SnIrNb (F$\bar{4}$3m), +0.8% biaxial strain in the (001) plane by MACE-MPA-0 (machine-learned potential) → energy relative to the unstrained cell 1.743 meV/atom, mean in-plane stress, positive in tension 1.705 GPa
SrMo2Si2C (P4/mmm), +1.2% shear strain between [100] and [001] by PET-OMAD-S (machine-learned potential) → energy relative to the unstrained cell 0.652 meV/atom, shear stress 1.048 GPa
MgSiO$_3$ ilmenite, -0.75% uniaxial strain along [1-100] by DFT-r2SCAN → energy relative to the unstrained cell 0.607 meV/atom, uniaxial stress, positive in tension -2.969 GPa
Sr$_6$S$_5$Se (C2/m), +0.75% biaxial strain in the (001) plane by MACE-MPA-0 (machine-learned potential) → energy relative to the unstrained cell 0.875 meV/atom, mean in-plane stress, positive in tension 0.652 GPa